dissociative electron attachment to gas-phase CHFBrI yielding CHFBr⁻ + I by B2GP-PLYP-D3(BJ)//ωB97X-D3(BJ) (remark: not checked against measurements) => thermochemical threshold Eth(0 K) 0.77 eV
gas-phase dissociative electron attachment e⁻ + Zn(OH)(Me-amd) → Zn(Me-amd)⁻ (rearranged) + OH, Me-amd: N,N'-dimethylacetamidinato by ωB97M-V//ωB97X-D3(BJ) (remark: not checked against measurements) => thermochemical threshold Eth(0 K) 2.89 eV
gas-phase dissociative electron attachment e⁻ + AlBr3(SMe2) → AlBr2(SMe2) + Br⁻ by ωB97M-V//ωB97X-D3(BJ) (remark: not checked against measurements) => thermochemical threshold Eth(0 K) 1.28 eV
gas-phase ion-pair formation e⁻ + GeMe3(vinyl) → GeMe2(vinyl)⁺ + CH3⁻ + e⁻ by ωB97M-V//ωB97X-D3(BJ) (remark: not checked against measurements) => thermochemical threshold Eth(0 K) 9.51 eV
reaction CF3CH2OH(g) + e⁻ → CF3CH2⁻(g) + OH(g), parent molecule: 2,2,2-trifluoroethanol by PBE0-D3(BJ)//ωB97X-D3(BJ) (remark: not checked against measurements) => thermochemical threshold Eth(0 K) 2.60 eV
CrOCl⁺ + Cl + 2e⁻ channel in electron ionization of gaseous CrOCl2 by PBE0-D3(BJ)//ωB97X-D3(BJ) (remark: not checked against measurements; a ground state's spin is unsure) => thermochemical threshold Eth(0 K) 12.86 eV
F⁻ formation from gaseous TiF4(OH2) by electron-induced ion-pair dissociation, leaving TiF3(OH2)⁺ by r2SCAN-D4//ωB97X-D3(BJ) (remark: not checked against measurements) => thermochemical threshold Eth(0 K) 9.70 eV
gas-phase DEA pathway from NHBr to H plus a NBr⁻ ion consisting of weakly bound subunits by r2SCAN-D4//ωB97X-D3(BJ) (remark: not checked against measurements) => thermochemical threshold Eth(0 K) 2.15 eV
gas-phase ion-pair formation e⁻ + ZnMe(O2CH) → ZnMe⁺ + O2CH⁻ + e⁻ by PBE0-D3(BJ)//ωB97X-D3(BJ) (remark: not checked against measurements) => thermochemical threshold Eth(0 K) 8.39 eV
the gas-phase ion-pair formation e⁻ + SiF2(OH) → SiF(OH)⁺ + F⁻ + e⁻ by CCSD(T)//ωB97X-D3(BJ) (remark: not checked against measurements) => thermochemical threshold Eth(0 K) 11.07 eV
dissociative electron attachment to gas-phase NbCl2 yielding NbCl⁻ + Cl by PBE0-D3(BJ)//ωB97X-D3(BJ) (remark: not checked against measurements; a ground state's spin is unsure) => thermochemical threshold Eth(0 K) 3.84 eV
gas-phase ion-pair formation e⁻ + Rh(thd) → Rh⁺ + thd⁻ + e⁻, thd: 2,2,6,6-tetramethyl-3,5-heptanedionato by r2SCAN-D4//ωB97X-D3(BJ) (remark: not checked against measurements; a ground state's spin is unsure; an atom's spin-orbit lowering may be too small) => thermochemical threshold Eth(0 K) 8.37 eV
the gas-phase ion-pair formation e⁻ + GaBr3(SMe2) → GaBr2(SMe2)⁺ + Br⁻ + e⁻ by B2GP-PLYP-D3(BJ)//ωB97X-D3(BJ) (remark: not checked against measurements) => thermochemical threshold Eth(0 K) 6.88 eV
reaction AsO(OH)(g) + e⁻ → AsO⁺(g) + OH⁻(g) + e⁻ by PBE0-D3(BJ)//ωB97X-D3(BJ) (remark: not checked against measurements) => thermochemical threshold Eth(0 K) 10.78 eV
gas-phase dissociative electron attachment e⁻ + BMe2(StBu) → BMe2⁻ + StBu by ωB97M-V//ωB97X-D3(BJ) (remark: not checked against measurements) => thermochemical threshold Eth(0 K) 4.49 eV
electron-impact ion-pair formation from gas-phase Zn(NCO) giving Zn⁺ + NCO⁻ by r2SCAN-D4//ωB97X-D3(BJ) (remark: not checked against measurements) => thermochemical threshold Eth(0 K) 8.12 eV
gas-phase dissociative ionization e⁻ + SiH3(iPr-amd) → SiH2(iPr-amd) + H⁺ + 2 e⁻, iPr-amd: N,N'-diisopropylacetamidinato by ωB97M-V//ωB97X-D3(BJ) (remark: not checked against measurements) => thermochemical threshold Eth(0 K) 17.16 eV
F⁻ formation from gaseous SnH3F by electron-induced ion-pair dissociation, leaving SnH3⁺ by r2SCAN-D4//ωB97X-D3(BJ) (remark: not checked against measurements) => thermochemical threshold Eth(0 K) 9.42 eV
gas-phase DEA pathway from ZnCl2(OH2) to Cl plus a ZnCl(OH2)⁻ ion consisting of weakly bound subunits by PBE0-D3(BJ)//ωB97X-D3(BJ) (remark: not checked against measurements) => thermochemical threshold Eth(0 K) 2.33 eV
gas-phase DEA pathway from MgCl(NCO) to the fragment anion NCO⁻ and its neutral counterpart MgCl by B2GP-PLYP-D3(BJ)//ωB97X-D3(BJ) (remark: not checked against measurements) => thermochemical threshold Eth(0 K) 1.20 eV
gas-phase ion-pair formation e⁻ + HfMeCl → HfCl⁺ + CH3⁻ + e⁻ by r2SCAN-D4//ωB97X-D3(BJ) (remark: not checked against measurements) => thermochemical threshold Eth(0 K) 10.05 eV
gas-phase ion-pair formation e⁻ + ZnEt(OH) → Zn(OH)⁻ + C2H5⁺ + e⁻ by ωB97M-V//ωB97X-D3(BJ) (remark: not checked against measurements) => thermochemical threshold Eth(0 K) 9.42 eV
gas-phase reaction e + Ru(N2) → N2⁺ + Ru + 2e by PBE0-D3(BJ)//ωB97X-D3(BJ) (remark: not checked against measurements; an atom's spin-orbit lowering may be too small) => thermochemical threshold Eth(0 K) 16.42 eV
CCl2Br⁺ + Br + 2e⁻ channel in electron ionization of gaseous CCl2Br2 by CCSD(T)//ωB97X-D3(BJ) => thermochemical threshold Eth(0 K) 10.24 eV
the gas-phase dissociative electron attachment e⁻ + 4-MeOC6H4NH2 → C6H6NO (SMILES Nc1ccc([O])cc1) + CH3⁻, parent molecule: 4-methoxyaniline by PBE0-D3(BJ)//ωB97X-D3(BJ) (remark: not checked against measurements) => thermochemical threshold Eth(0 K) 2.37 eV
the gas-phase dissociative electron attachment e⁻ + GeH2(iBu) → GeH(iBu)⁻ + H by r2SCAN-D4//ωB97X-D3(BJ) (remark: not checked against measurements) => thermochemical threshold Eth(0 K) 1.47 eV
the gas-phase dissociative ionization e⁻ + CHI3 → CHI2 + I⁺ + 2 e⁻ by B2GP-PLYP-D3(BJ)//ωB97X-D3(BJ) (remark: this method's mean absolute error is over its lab check's limit) => thermochemical threshold Eth(0 K) 12.20 eV
dissociative electron attachment to gas-phase CF3Cl yielding CF3⁻ + Cl by r2SCAN-D4//ωB97X-D3(BJ) (remark: not checked against measurements) => thermochemical threshold Eth(0 K) 2.07 eV
gas-phase dissociative ionization e⁻ + SiF2(OiPr) → SiF2 + OiPr⁺ (rearranged) + 2 e⁻ by CCSD(T)//ωB97X-D3(BJ) (remark: not checked against measurements) => thermochemical threshold Eth(0 K) 8.63 eV
gas-phase dissociative ionization e⁻ + RuCp(dmpd) → Ru(dmpd) + Cp⁺ + 2 e⁻, dmpd: 2,4-dimethylpentadienyl by ωB97M-V//ωB97X-D3(BJ) (remark: not checked against measurements) => thermochemical threshold Eth(0 K) 13.66 eV
SnClI2 + I⁺ + 2e⁻ channel in the electron ionization of gas-phase SnClI3 by PBE0-D3(BJ)//ωB97X-D3(BJ) (remark: not checked against measurements) => thermochemical threshold Eth(0 K) 12.66 eV
dissociative electron attachment to gas-phase CF3SO3H yielding CF2SO2OH⁻ + F, parent molecule: trifluoromethanesulfonic acid by B2GP-PLYP-D3(BJ)//ωB97X-D3(BJ) (remark: not checked against measurements) => thermochemical threshold Eth(0 K) 2.64 eV